Simulation summary

KLi₂BN₂ (I4/mmm); PBEsol; static dielectric constant 12
Rb₄HCl₃ (Pm3̄m); PBEsol; B_0 16 GPa
Pd₅Ni (P4/mmm); MACE-MPA-0 (machine-learned potential); V/N 15 Å3/atom
GdGa₃O₆ (R3), ε_[0001] = +2.4%, uniaxial; HSE06; lowest Γ-point phonon frequency excluding acoustic modes (imaginary reported as negative) 127.7 cm-1
ordered YPd₂Al₀.₅Ga₁.₅ (Amm2); r2SCAN+rVV10; DOS within ~0.2 eV of E_F 0.624 states/eV per atom
Ag₁₀CoNi (I4/mmm); PBEsol; magnetic moment 0.2 μB per atom
TiAl5 (Amm2); SOGGA11; V/N 17 Å3/atom
PbB₂SeS₃ (C2); SCAN (remark: doubtful: it includes the strain energy of another functional's geometry); E_form -0.5 eV/atom